## sapphire (Al<sub>2</sub>O<sub>3</sub>), C at the O position (C<sub>O</sub>), charge +1, spin 1/2, about C1 symmetry, nucleus: Al with 5 O at 1.85 to 2.00 Å and 1 C at 2.06 Å, 2.06 Å from the atom with the most spin
HSE06 hybrid DFT results
remark: this charge is never the stable one; the isotropic part lacks core polarization
a<sub>iso</sub>(²⁷Al): 47.5 MHz
axial hyperfine coupling constant b of ²⁷Al with A∥ = a + 2b: 7.52 MHz

## Si<sub>3</sub>N<sub>4</sub> with an amorphous structure, reaction Si-N + NH3 → Si-NH2 + H-N of one molecule with one Si-N bond, at one 1.84 Å bond picked as typical, with the attacked Si bonded to 4 N, and the leaving N to 3 Si at angles of 102° and 118° to the bond
transition-state theory on r2SCAN+rVV10 results
remark: not checked against measurements; a learned potential made the glass; other bonds change too; the highest of 2 saddles; the molecule is no longer intact at the start; a higher saddle may lie on the way; no tunnelling or back reaction
base-10 logarithm of the ZPE-inclusive rate prefactor in s⁻¹ at 25 °C: 15.2
common logarithm of the rate constant in s⁻¹ at T = 400 °C, given a molecule neighboring the bond: 10.4
base-10 logarithm of the ZPE-inclusive rate prefactor in s⁻¹ at 400 °C: 14.2
common logarithm of the rate constant in s⁻¹ at T = 900 °C, given a molecule neighboring the bond: 11.7
base-10 logarithm of the ZPE-inclusive rate prefactor in s⁻¹ at 900 °C: 13.9

## a free-standing (001) film of 6 cation layers cut from brookite (Pbca) TiO2, indexed on a 9.2 × 5.4 × 5.1 Å cell, with 2 HF taken up on each face per 50 Å² cell
one-shot HSE06 on r2SCAN+rVV10 orbitals and geometries results
remark: not checked against measurements
surface energy γ (mean of both faces, relative to the crystal and free HF at 0 K): 0.04 J/m^2
average adsorption energy E<sub>ads</sub> per HF molecule, referenced to the clean slab (negative if favourable): -1.403 eV

## Mn substituting for Al at the Σ5 (310)[001] symmetric tilt grain boundary in L12 Al3Sc, substituting for Al 1.9 Å from the boundary plane, one solute atom per 1.06 nm²
r2SCAN meta-GGA results
remark: not checked against measurements
impurity segregation energy with respect to a substitutional lattice site in bulk Al<sub>3</sub>Sc (negative if bound): -0.35 eV

## a-InGaZnO<sub>4</sub> (low density, 5.53 g/cc), Ga atom (bonded to 4 O at 1.81 to 1.89 Å), defect-free, quenched sample 6
r2SCAN meta-GGA results
remark: such values missed their lab check; a learned potential made the glass
quadrupole interaction constant C_Q of the ⁷¹Ga nucleus: 13.2 MHz
quadrupolar asymmetry: 0.36

## gaseous Mg(SiH3)Cl, name: chloro(silyl)magnesium
ωB97M-V without VV10//ωB97X-D3(BJ) results
μ: 1.45 D

## CH on the Si/Ti-terminated (0001) surface of Ti<sub>5</sub>Si<sub>3</sub>
r2SCAN+rVV10//rev-vdW-DF2 results
remark: the same calculation in rev-vdW-DF2 missed its lab check; run without spin, with rev-vdW-DF2's change with spin added; the program warned about an electronic state
formation energy (reference species: CH<sub>4</sub>(g), H<sub>2</sub>(g)): 0.34 eV

## aqueous conversion of [Zr(HPO4)(H2PO4)(OH)(H2O)5] (dodecahedral, singlet, ligand bound by 2 phosphoryl O, protonated at phosphoryl O ×3) to [Zr(HPO4)(H2PO4)(OH)(H2O)4] (capped trigonal prismatic, singlet, ligand bound by 2 phosphoryl O, protonated at phosphoryl O ×3), balanced by liquid water; ligand, in any protonation state: phosphate
ωB97M-V/SMD//B3LYP-D4 with 12 explicit outer waters and a learned potential's vibrations results
remark: not checked against measurements; unsure by about 10 kJ/mol
ΔG⦵ at 25 °C: 1.0 kJ/mol

## Si(100)-(2×1):Cl with Cl–Si–Si–Cl dimers, Cl atom (bonded to Al; one of 3 alike) of intact adsorbed AlCl3, coverage 0.85 per nm²
HSE06 ΔSCF on r2SCAN+rVV10 geometries results
remark: not checked against measurements
Cl 2p3/2 binding energy shift relative to Cl bonded to Al in gas-phase AlCl<sub>3</sub>: -2.28 eV

## elementary step SiI<sub>4</sub>* + * → SiI<sub>3</sub>* + I* on TaSi<sub>2</sub>(10-12) with Si termination
harmonic transition-state theory on r2SCAN+rVV10//rev-vdW-DF2 results
remark: the same calculation in rev-vdW-DF2 missed its lab check on barriers; the surface itself rearranges; it probably has a faster way to split
lg(k<sub>rev</sub>/s⁻¹) at 300 °C, site-normalised, unit coverages: -3.4

## single Pd adatom on a free-standing pristine 1T-HfS<sub>2</sub> monolayer
rev-vdW-DF2 on r2SCAN+rVV10 geometries results
remark: not checked against measurements; may not be converged
penetration barrier through the sheet from the landing site: 2.61 eV

## the gas-phase dissociation MoCl(CO)5 → Mo(CO)5 + Cl
ωB97M-V//ωB97X-D3(BJ) results
remark: not checked against measurements
BDE(0 K): 2.83 eV

## gaseous SiHMe3, name: trimethylsilane
ωB97X-D3(BJ) results
Si–H distance (center to ligand): 1.494 angstrom
Si–C distance (center to ligand): 1.873 angstrom
angle C-Si-C: 110 °
C-Si-H bond angle: 109 °

## Zn-doped monoclinic ZrO<sub>2</sub> (P21/c) with Zn on 3.12% of cation sites and charge-compensating vacancies on 1.56% of O sites, clamped to the polar phase's (001) plane at 0% biaxial strain, in its own lowest orientation, one quasi-random Zr31ZnO63 cell
r2SCAN+rVV10 results
cell volume divided by the number of cation sites: 34.75 Å³
σ<sub>in</sub>-plane, mean (+ tensile, − compressive): -0.8 GPa

## F on O's site in amorphous In-Ga-Zn oxide (In:Ga:Zn = 1:1:4), at an O site originally bonded to Zn at 1.99 Å, Zn at 2.03 Å, Zn at 2.04 Å, Zn at 2.09 Å
HISS results
remark: a learned potential made the glass; not checked against measurements; one site in one model
reaction energy for filling the oxygen vacancy with ½F<sub>2</sub> (charge state 0 → +1, Fermi level at the CBM, negative if favorable): -4.85 eV
reaction energy for filling the oxygen vacancy with ½F<sub>2</sub> (charge state +2 → +1, Fermi level at the CBM, negative if favorable): -5.72 eV

## rhombohedral Sb<sub>2</sub>Te<sub>3</sub>, C at the Te position (C<sub>Te</sub>), on the 6c site with 3 Sb neighbours at a mean 3.00 Å
HSE06 hybrid DFT results
nearest-neighbour C–Sb distance, charge state -2: 2.12 angstrom
distance of the C atom from the lattice site, charge -2: 0.83 angstrom

## the reaction Ir(PF3)4* → Ir(PF3)3* + PF3* on Si-terminated IrSi(011) (axes b < a < c)
optB88-vdW//rev-vdW-DF2 results
remark: the same calculation in rev-vdW-DF2 missed its lab check
activation barrier relative to the adsorbed reactant: 0.25 eV

## amorphous indium gallium zinc oxide with an atomic ratio of In:Ga:Zn = 3:1:1, O atom (bonded to 1 In and 3 Zn; 3.70 Å from the defect) at an O vacancy holding two H (charge 0; as two H on metals; the missing O was bonded to 2 In and 2 Zn; nearest metals Zn at 1.9 Å, In at 2.2 Å, Zn at 2.5 Å, In at 2.5 Å and Zn at 3.0 Å)
r2SCAN meta-GGA results
remark: not checked against measurements; a learned potential made the glass; with the core hole its sign may differ
initial-state O 1s core-level binding energy shift relative to the O average in the defect-free film: -0.01 eV
initial-state ΔBE(O 1s) vs. the same atom without the defect: -0.02 eV

## gaseous FeCpEt(CO)⁺, cation of: carbonyl(cyclopentadienyl)(ethyl)iron
ωB97M-V//ωB97X-D3(BJ) results
ground-state spin multiplicity (2S + 1): 2

## free-standing (110) film of 10 cation layers cut from zinc blende (F-43m) AlN, indexed on a 4.4 × 4.4 × 4.4 Å cell, bare
HSE06 on r2SCAN+rVV10 geometries results
remark: not checked against measurements; the k-mesh can miss a band edge
average bulk-based EA of the two surfaces: 2.33 eV

## zinc-blende GeSi, Cr at the Ge position (Cr<sub>Ge</sub>)
DD-RSH-CAM results
nearest-neighbour Cr–Si distance, charge state 0: 2.45 angstrom
distance of the Cr atom from the lattice site, charge 0: 0.17 angstrom
nearest-neighbour Cr–Si distance, charge state -1: 2.41 angstrom
distance of the Cr atom from the lattice site, charge -1: 0.10 angstrom

## metathesis reaction TiBr<sub>4</sub> + BCl<sub>3</sub> → TiBr<sub>3</sub>Cl + BBrCl<sub>2</sub> in the gas phase
transition-state theory with Eckart tunneling on PW6B95-D3(BJ)//ωB97X-D3(BJ) results
remark: not checked against measurements
log10 k at 100 °C (high-pressure limit, k in cm³ molecule⁻¹ s⁻¹): -20.6
log10 k at 200 °C (high-pressure limit, k in cm³ molecule⁻¹ s⁻¹): -19.3
log10 k at 300 °C (high-pressure limit, k in cm³ molecule⁻¹ s⁻¹): -18.3
log10 k at 400 °C (high-pressure limit, k in cm³ molecule⁻¹ s⁻¹): -17.7

## *CH<sub>3</sub>CO + *O → *CH<sub>2</sub>CO + *OH on Ru(0001)
harmonic transition-state theory on rev-vdW-DF2 results
remark: this method missed its lab check on barriers; the barrier may be too low, as DFT didn't follow the whole path
log10 of the forward rate constant in s⁻¹ at 200 °C, per site at unit coverages: -1.9
log10 of the forward rate constant in s⁻¹ at 300 °C, per site at unit coverages: 0.5
log10 of the forward rate constant in s⁻¹ at 400 °C, per site at unit coverages: 2.2
lg(k<sub>rev</sub>/s⁻¹) at 300 °C, site-normalised, unit coverages: 5.4

## methyl-functionalized amorphous SiO<sub>2</sub> (model of SiOCH) with 2.8 Si-CH<sub>3</sub>/nm² and 1.4 OH/nm², reaction O-H* + Ru(PhEt)(Et-chd) → O-Ru(PhEt)(Et-chd·H)* (Ru(PhEt)(Et-chd) = (1-ethyl-1,4-cyclohexadiene)(ethylbenzene)ruthenium) at a full inhibitor layer of acetic acid (bound by AcOH + OH* → C2H3O2* + H2O; 0.7 per nm²), 1.45 nm² cell, gas at 10 Pa
transition-state theory on rev-vdW-DF2//r2SCAN+rVV10 results
remark: not checked against measurements; one patch of a glass that a learned potential made; the slab may have a lower form; with estimated vibrations
log10 of the reverse rate constant in s⁻¹ at 250 °C: 5.6

## a Ge dangling bond (backed by three Ge) near the interface of HfO2 on Ge(001), 0.7 Å into the Ge from interface 2, the lower (001) face of Ge against HfO2, total charge +1, reaction: Ge-H + H on an anion → bare Ge + H2
HISS results
remark: one path at one site in one model; the end was held apart, and is no minimum; the H2 is bound to the site; not checked against measurements
total-energy change from initial to final state: 2.66 eV

## cyclo[C(CH<sub>2</sub>CH<sub>3</sub>)CH<sub>2</sub>CH<sub>2</sub>CHCH] adsorbate on the Ru/Si-terminated (110) facet of RuSi (CsCl type)
RPBE//rev-vdW-DF2 results
remark: the same calculation in rev-vdW-DF2 missed its lab check
formation energy (reference species: CH<sub>4</sub>(g), H<sub>2</sub>(g)): 7.99 eV

## reaction AlI3(g) + 1/4 [CuCl]4(g) → Cu(s) + AlClI2(g) + 1/2 I2(g)
RPBE//rev-vdW-DF2 results
remark: this method missed its lab check, putting depositions too far uphill
electronic reaction energy ΔE<sub>r</sub>: 0.05 eV
Gibbs reaction energy at 200 °C, all gases at 1 bar each: -0.07 eV
Gibbs reaction energy at 300 °C, all gases at 1 bar each: -0.10 eV
Gibbs reaction energy at 400 °C, all gases at 1 bar each: -0.12 eV

## removal of one chlorine atom from an isolated TiF<sub>3</sub>Cl molecule to leave TiF<sub>3</sub>
ωB97M-V//ωB97X-D3(BJ) results
remark: not checked against measurements
BDE(0 K): 3.90 eV

## amorphous In-Ga-Zn oxide (In:Ga:Zn = 1:2:1), In atom (bonded to 5 O; to 6 O without the defect; 2.50 Å from the defect) at an O vacancy holding two H (charge +2; as one H on metal and a hydroxyl; the missing O was bonded to 2 In, 1 Ga and 1 Zn; nearest metals Zn at 2.0 Å, Ga at 2.1 Å, In at 2.5 Å, In at 2.9 Å and Ga at 3.2 Å)
r2SCAN meta-GGA results
remark: such values missed their lab check, which had only other elements; a learned potential made the glass
C_Q(¹¹⁵In): -423 MHz
quadrupolar asymmetry: 0.38

## O-site F dopant in amorphous InGaZnO (In/Ga/Zn = 5/1/6)
HSE06 (relaxed in HSE06) results
remark: a learned potential made the glass; not checked against measurements; some sites trap no further electrons; some of its traps are shallow in r2SCAN, and may ionise in a larger cell
standard deviation of the (+1/-1) charge transition level over sites: 0.29 eV

## In3AlAs4 (P-43m), interstitial Cl, an ordered alloy
HSE06 hybrid DFT results
remark: a lower state may be missing; spin-orbit coupling matters here, and is left out; this method missed its lab check
(-/+) thermodynamic transition level above the valence band edge: 0.91 eV
(-/+) thermodynamic transition level below the conduction band edge: 0.13 eV

## the gas-phase dissociative electron attachment e⁻ + NbFCl3 → NbFCl2 + Cl⁻
B2GP-PLYP-D3(BJ)//ωB97X-D3(BJ) results
remark: not checked against measurements
minimum energy thermochemically required for the reaction at 0 K: 0.58 eV